Computed values

Bi₂Ca₄N (I4/mmm) by r²SCAN+rVV10 => Fermi-level DOS including spin-orbit effects 0.42 per eV per atom
BaGa₃Sn (I4mm) by r2SCAN => Fermi-level DOS including spin-orbit effects 0.23 per eV per atom